{"compound": "lanarkite-type dilead molybdate", "method": "derived from DFT (r2SCAN)", "energy gap Eg of the r²SCAN calculation used as input to G₀W₀ [eV]": 3.11}
{"compound": "Y2SeS2", "space_group": "Pnma", "system": "(301)-oriented surface", "method": "r2SCAN", "surface energy σ [J/m2]": 0.7}
{"compound": "ordered InSb0.75P0.25", "space_group": "P-43m", "method": "HSE06", "volume per atom [Å^3/atom]": 33}
{"compound": "WHf3N4", "space_group": "Pm-3m", "system": "NM calculation", "method": "r2SCAN", "K0 [GPa]": 302}
{"compound": "ZnCo8Zr3", "space_group": "R3m", "method": "r2SCAN", "μ_0M (r2SCAN) [T]": 0.67, "magnetic anisotropy field μ₀H_K calculated self-consistently with r²SCAN [T]": 0.51, "theoretical maximum BH product from self-consistent r2SCAN calculations [kJ/m³]": 89, "magnetic hardness parameter κ (self-consistent r2SCAN)": 0.62}
{"compound": "GaCu2BS4", "space_group": "I-4", "method": "HSE06", "calculated minimum direct energy gap [eV]": 3.05, "calculated band gap with SOC [eV]": 3.05}
{"compound": "2H delafossite CuYO2", "method": "r2SCAN", "formation energy [eV atom⁻¹]": -2.6}
{"compound": "orthorhombic triiron boride", "system": "(201)-oriented surface", "method": "r2SCAN", "E_vac − EF [eV]": 4.6}